Simulation summary

DFT-r2SCAN predicts that Al4Sb3N (Cm) (remark: doubtful: the cell and its end members may not have kept one structure) has a formation energy referenced to the P63mc phases of AlN and AlSb of 429.5 meV atom⁻¹.

DFT (LDA) gives Al4SbN3 (Cm) (remark: doubtful: it includes the strain energy of another functional's geometry) a formation energy referenced to the P63mc phases of AlN and AlSb of 467.9 meV atom⁻¹.